| compound | case | method | remark | result |
|---|---|---|---|---|
| the aqueous cleavage of the B-O bond of B(OH)F-OSi(OH)3 (a cluster model of borosilicate glass) by two HF | 3 further explicit waters, etchant at 1 mol/L, its parts already together, associative path | LC-ωPBE-D3(BJ)/SMD//B3LYP-D4 | this method missed its lab check; rough, as its top isn't a saddle; a lower path may exist | Gibbs energy barrier at 25 °C (largest rise from the reactants or any minimum reached first) 47.5 kJ/mol; log10 of the Eyring rate per bond in s⁻¹ (25 °C, 1 mol/L of preassociated etchant) 4.5 |
| the aqueous cleavage of the Si-H bond of SiH3-H by HF with H3O⁺ | 3 further explicit waters, etchant at 1 mol/L, its parts already together, direct path with no adduct | PBE0-D3(BJ)/SMD//B3LYP-D4 | this method missed its lab check | Gibbs energy barrier at 25 °C (largest rise from the reactants or any minimum reached first) 91.7 kJ/mol; log10 of the Eyring rate per bond in s⁻¹ (25 °C, 1 mol/L of preassociated etchant) -3.3 |
| the aqueous cleavage of the Si-O bond of Si(OH)2-O in the ring Si(OH)2O(SiH2O)2 (a cluster model of strained SiO2) by F⁻ with NH4⁺ | 3 further explicit waters, etchant at 1 mol/L, its parts already together, associative path | LC-ωPBE-D3(BJ)/SMD//B3LYP-D4 | this method missed its lab check | Gibbs energy barrier at 25 °C (largest rise from the reactants or any minimum reached first) 54.0 kJ/mol; log10 of the Eyring rate per bond in s⁻¹ (25 °C, 1 mol/L of preassociated etchant) 3.3 |
| the aqueous cleavage of the Ti-O bond of Ti(OH)3-OTi(OH)3 (a cluster model of TiO2) by H3PO4 | no further explicit waters, etchant at 1 mol/L, a path on which the metal first binds the new group | ωB97M-V/C-PCM//B3LYP-D4 | this method missed its lab check; the metal has fewer neighbors than in many solids, so may react far more easily than its film; the metal may hold too few waters; ωB97M-V's barriers on metals are below measured ones; forms with a further bridge, which can be much lower, were left out | Gibbs energy barrier at 25 °C (largest rise from the reactants or any minimum reached first) 54.1 kJ/mol; log10 of the Eyring rate per bond in s⁻¹ (25 °C, 1 mol/L of etchant) 3.3 |
| the aqueous cleavage of the Ge-Si bond of GeH(SiH3)2-SiH3 (a cluster model of SiGe) by acid hydrolysis with H3O⁺ | 3 further explicit waters, etchant at 1 mol/L, direct path with no adduct | LC-ωPBE-D3(BJ)/SMD//B3LYP-D4 | this method missed its lab check; ωB97M-V's barriers for Ge and SiGe are far above those from measured etch rates | Gibbs energy barrier at 25 °C (largest rise from the reactants or any minimum reached first) 213.6 kJ/mol; log10 of the Eyring rate per bond in s⁻¹ (25 °C, 1 mol/L of etchant) -24.6 |
| hydrolytic cleavage of the tin–oxygen bond of the SnO2 model compound Sn(OH)F2-OSn(OH)3 by H3O⁺ in aqueous acid | 3 additional explicit water molecules, 1 M etchant, hydrolysis | LC-ωPBE-D3(BJ)/SMD//B3LYP-D4 | this method missed its lab check; the metal has fewer neighbors than in many solids, so may react far more easily than its film; the metal may hold too few waters; ωB97M-V's barriers on metals are below measured ones; forms with a further bridge, which can be much lower, were left out | Gibbs energy barrier at 25 °C (largest rise from the reactants or any minimum reached first) 62.2 kJ/mol; log10 of the Eyring rate per bond in s⁻¹ (25 °C, 1 mol/L of etchant) 1.9 |
| aqueous H2O2/HF oxidation of the corner Si(OH)-Si bond on an H-terminated Si10 cage representing Si(111) | extra explicit H2O: 3, etchant: 1 M and preassociated, oxidation: multistep | ωB97M-V/C-PCM//B3LYP-D4 | this method missed its lab check | Gibbs energy barrier at 25 °C (largest rise from the reactants or any minimum reached first) 106.0 kJ/mol; log10 of the Eyring rate per bond in s⁻¹ (25 °C, 1 mol/L of preassociated etchant) -5.8 |
| Si-Si bond cleavage in SiH2(SiH3)-SiH3 (a cluster model of silicon) by OH⁻ in aqueous solution | no extra explicit H2O, [etchant] = 1 M, associative mechanism | ωB97M-V/SMD//B3LYP-D4 | this method missed its lab check; with so few waters the barrier may be far off | Gibbs energy barrier at 25 °C (largest rise from the reactants or any minimum reached first) 28.3 kJ/mol; log10 of the Eyring rate per bond in s⁻¹ (25 °C, 1 mol/L of etchant) 7.8; log10 of the second-order Eyring rate constant per bond in L mol⁻¹ s⁻¹ (25 °C, dilute limit) 7.8 |
| oxidative attack of HO2⁻ on the Si-C bond of Si(OH)F2-CH3 (a low-k organosilicate cluster model) in aqueous solution | 3 more waters included explicitly, 1 mol dm⁻³ etchant, oxidation proceeds stepwise | r2SCAN-D4/SMD//B3LYP-D4 | this method missed its lab check | Gibbs energy barrier at 25 °C (largest rise from the reactants or any minimum reached first) 56.0 kJ/mol; log10 of the Eyring rate per bond in s⁻¹ (25 °C, 1 mol/L of etchant) 3.0 |
| H2SO4-facilitated splitting of the Si–N linkage of Si(NHSiH3)2F-NHSiH3 (a molecular model of silicon nitride) by water in aqueous media | 3 additional explicit water molecules, 1 M preassociated etchant, associative pathway | ωB97M-V/C-PCM//B3LYP-D4 | this method missed its lab check; another of the molecules may react from a side branch more easily; ωB97M-V's Si-N barriers are far below those from measured etch rates | Gibbs energy barrier at 25 °C (largest rise from the reactants or any minimum reached first, even off the path) 59.4 kJ/mol; log10 of the Eyring rate per bond in s⁻¹ (25 °C, 1 mol/L of preassociated etchant) 2.4 |
| the aqueous cleavage of the Si-C bond of Si(OH)2F-CH3 (a cluster model of a low-k organosilicate) by water (helped by NH3) | 3 further explicit waters, etchant at 1 mol/L, associative path | r2SCAN-D4/SMD//B3LYP-D4 | this method missed its lab check | Gibbs energy barrier at 25 °C (largest rise from the reactants or any minimum reached first) 136.5 kJ/mol; log10 of the Eyring rate per bond in s⁻¹ (25 °C, 1 mol/L of etchant) -11.1 |
| aqueous-phase oxidation of In(OH)2(H2O)-AsH2 (a model cluster for InAs) with H2O2 at the In-As bond | alternative path (not the lowest found) via multi-step oxidation, 2 extra explicit waters, 1 M etchant | PBE0-D3(BJ)/SMD//B3LYP-D4 | this method missed its lab check; the metal has fewer neighbors than in many solids, so may react far more easily than its film; the metal may hold too few waters; ωB97M-V's barriers on metals are below measured ones | Gibbs energy barrier at 25 °C (largest rise from the reactants or any minimum reached first) 105.0 kJ/mol |